DFT results

When the Mn_Al–Mn_Al defect pair in Al (space group Fm-3m) (supercell with 108 lattice sites) is calculated with r2SCAN (remark: not checked against measurements; may not be converged with the k-mesh; only an order of magnitude, with no vibrational entropy), the log10 of the equilibrium association constant K = [XY]/([X][Y]) in dilute solution at 100 °C (pair and free-solute concentrations per host atom) is 1.8 and the log10 of the equilibrium association constant K = [XY]/([X][Y]) in dilute solution at 400 °C (pair and free-solute concentrations per host atom) is 1.5.
We ran LAK + Landauer transport on interstitial C at the asymmetric 52.2° grain boundary (3 -4 0)/(2 -11 10) (Σ75) in bcc W (site ranked 43 of 135 from the most stable by a learned potential, 0.66 solute atoms per nm²) (remark: the same calculation in r2SCAN missed its lab check on pure metals' clean boundaries) and found that its excess specific resistance relative to the clean boundary is 0.040 fΩ m², its specific resistance (resistance × area) is 2.04 fΩ m², its electron reflection coefficient R (mean), (3 -4 0) side incidence is 59.3 %, its electron reflection coefficient R (mean), (2 -11 10) side incidence is 59.0 % and its area-normalized Landauer conductance is 0.2895 ×10¹⁵ S/m².
When the reaction Hf(MeCp)2Me2 → Hf(MeCp)Me2* + MeCp* (Hf(MeCp)2Me2 = dimethylbis(methylcyclopentadienyl)hafnium) on pristine Pt(111) (lateral cell area: 1.07 nm²) is calculated with rev-vdW-DF2//r2SCAN+rVV10 (remark: not checked against measurements; its electronic state is in doubt), the ΔE_rxn (separated reactants → adsorbed products, surface annealed) is -3.32 eV.
When Ru migration by the vacancy mechanism in Nb2N (space group P-31m) (on Nb's site, paired with a vacancy of Nb) is calculated with PBEsol on r2SCAN geometries (remark: not checked against measurements; a structure wasn't relaxed in its final electronic state), the vacancy–solute binding energy, positive for attraction is 0.53 eV.